Computed values

MeSH adsorbed on bare β-Mo2N(001), undissociated, 0.69 molecules/nm²; r2SCAN+rVV10 (remark: this method missed its lab check; the surface is metastable, as it has a lower form; at best metastable, as a reacted form is lower in r2SCAN+rVV10); adsorption energy (negative if bound): -1.30 eV
glassy InGaZnO4, O atom (bonded to 1 In, 1 Ga and 1 Zn; to 1 In, 2 Ga and 1 Zn without the defect; 2.70 Å from the defect) at interstitial H (charge -1; as H on metal; nearest metals Ga at 1.6 Å, Zn at 1.7 Å, In at 2.9 Å, Zn at 3.0 Å and Zn at 3.5 Å); r²SCAN (remark: such values missed their lab check; a learned potential made the glass; usually not the lowest form at this charge; includes a lasting rearrangement of the glass); quadrupole coupling C_Q of ¹⁷O: 4.04 MHz; field-gradient asymmetry η: 0.61
Ti-for-B substitution in a suspended h-BN monolayer; dielectric-dependent range-separated hybrid r2SCAN (remark: the conduction band edge is a weakly bound state; such values missed their lab check); transition level below conduction band (+1/0): 5.11 eV; transition level below conduction band (0/-1): 1.50 eV
Te-substituted Pca2₁ ZrO2, 6.25% of cation sites, at zero stress, single quasirandom Zr30Te2O64 supercell without domain walls, tensor axes: 1 long axis, 3 along P (P = 0 in fluorite); GGA-PBEsol (remark: not checked against measurements); piezoelectric constant d33: -1.5 pm/V; piezoelectric constant d31: -2.9 pm/V; piezoelectric constant d32: -2.5 pm/V; piezoelectric constant d15: -3.4 pm/V; piezoelectric constant d24: 8.9 pm/V; piezoelectric constant d33,f of a clamped film (along c): -3.36 pm/V